Simulation summary

HSE06 hybrid DFT predicts that a nitrogen–nitrogen defect pair (N_{O}–N_{O}) in monoclinic hafnium oxide (No. 14) (charge +2, spin 1, on the O site with 3 Hf at a mean 2.08 Å and the O site with 3 Hf at a mean 2.08 Å, about C1 symmetry, nucleus: O with 4 Hf at 2.15 to 2.25 Å, 2.84 Å from the atom with the most spin) has a ¹⁷O hyperfine coupling (A_xx + A_yy + A_zz)/3 of -2.20 MHz, an A_dip(¹⁷O) (A∥ = A_iso + 2A_dip) of -1.77 MHz, a net unpaired spin inside the atomic Voronoi polyhedron of 0.023 electrons, a site-projected net spin of s character (PAW sphere) of 0.001 electrons and an atomic p spin population ρ_p (PAW sphere) of 0.015 electrons.
DD-PBE0 on HSE06 geometries predicts that Sn on Si's site next to a vacancy of O in alpha-quartz SiO2 (P3221) (charge +1, spin 1/2, about C1 symmetry, nucleus: O with 2 Si at 1.62 to 1.63 Å, 3.35 Å from the atom with the most spin) (remark: this charge is never the stable one) has a ¹⁷O hyperfine coupling (A_xx + A_yy + A_zz)/3 of -6.30 MHz, an A_dip(¹⁷O) (A∥ = A_iso + 2A_dip) of -1.27 MHz, a ¹⁷O NQCC of -5.36 MHz and a net unpaired spin inside the atomic Voronoi polyhedron of 0.015 electrons.